| Compound | Space group | Case | Functional | Remark | Cell volume per atom [Å3/atom] |
|---|---|---|---|---|---|
| Hf9Nb | P-6m2, No. 187 | under an applied pressure of 10 GPa | PBEsol | - | 19.7 |
| InGa3Al2P2As4 | P1, No. 1 | under uniaxial strain of -1% in the [100] direction | GFN1-xTB (tight binding) | - | 22.9 |
| ZnSnN2 (zinc tin nitride) | P-6m2, No. 187 | - | PBE+D3(BJ) | - | 14.9 |
| Ag2Cu3Al5 | C2/m, No. 12 | - | EAM (force field) | doubtful: it relaxed to a cell whose proportions differ from the given one's by over 8% | 16.7 |